Calculated properties

Formula, Symmetry, Case, Method, Remark, Result
C, Fd-3m, "cleavage on the (311) plane, cut between atomic planes 0.80 Å apart", r2SCAN, -, energy per unit area to pull the two half-crystals rigidly apart by 1.05 Å 13.696 J m⁻²; energy per unit area to pull the two half-crystals rigidly apart by 1.4 Å 15.329 J m⁻²; energy per unit area to pull the two half-crystals rigidly apart by 1.9 Å 15.689 J m⁻²; energy per unit area to pull the two half-crystals rigidly apart by 2.6 Å 15.659 J m⁻²; energy per unit area to pull the two half-crystals rigidly apart by 3.6 Å 15.688 J m⁻²; unrelaxed W_sep at large separation 15.690 J m⁻²
Zn2SnO4 (P4122) with Ta at 1.5×10²¹ cm⁻³ on 6.25% of Zn sites, -, "neutral dopants in a periodic supercell, site with 6 O neighbours, lattice fixed at the undoped host's r2SCAN values, site symmetry 1", r2SCAN, not checked against measurements, average linear lattice strain if the cell were allowed to relax 0.558 %; eigenstrain along the c axis 1.228 %; strain normal to the c axis if the cell were allowed to relax 0.224 %; (Δa/a)/N_dopant 3.62 Å3; computed shift in band-gap energy when only the dopants' lattice strain is included -0.090 eV